Simulation summary

* FeCr2SeS3 (Cm): r2SCAN+U and HSE06 highest polar longitudinal optical phonon frequency 382 cm⁻¹
* Ru1 Te1 Ti1 (F-43m): r²SCAN highest polar longitudinal optical phonon frequency 302 cm⁻¹
* Co1 Ni1 O12 P4 (C2/c): r2SCAN+U and HSE06 highest polar longitudinal optical phonon frequency 1371 cm⁻¹
* antifluorite Mg2Si: r²SCAN highest polar longitudinal optical phonon frequency 353 cm⁻¹; vs experiment: zone-centre LO phonon 350 cm⁻¹ (300 K, free-carrier Drude term subtracted, dispersive Fourier reflection spectroscopy)
* Mg31 O32 Zn1 (Pm-3m): r²SCAN highest polar longitudinal optical phonon frequency 715 cm⁻¹
* β-K2SO4-type Cs2SeO4 (Pnma): r²SCAN highest polar longitudinal optical phonon frequency 892 cm⁻¹
* Sr2LuBiO6 (P21/c): r²SCAN highest polar longitudinal optical phonon frequency 641 cm⁻¹
* beta-Ga2Se3 (Cc): r²SCAN highest polar longitudinal optical phonon frequency 298 cm⁻¹